KAlTe2 (C2/c) | DFT-HSE06 | computed band gap: 2.84 eV
K$_3$GdI$_6$ (#14) | DFT-HSE06 | computed band gap: 4.21 eV